DFT results

1. AlCuPd2 (#139): r2SCAN formation energy -0.64 eV/atom
2. Mg2GeTe4 (#227): r2SCAN+rVV10 volume 29.6 Å³/atom
3. Ti9Zn8Mg6O32 (#166): r2SCANh net magnetic moment 0.00 μB/atom
4. Al4Co2LaCa (#11): PBEsol shear modulus 44 GPa, Young's modulus 110 GPa